PBEsol predicts that Al grain-boundary diffusion in fcc Cu along the Σ5 (310)[001] symmetric tilt boundary (remark: the same calculation in r2SCAN missed its lab check; may depend on the cell's width) has an E_a along [1-30], with any defect formation energy included of 1.17 eV, a change in diffusion activation energy from bulk to boundary (direction of lowest activation energy) of -1.04 eV and a segregation-corrected activation energy difference, Q_gb + E_seg − Q_bulk (easiest direction) of -1.29 eV.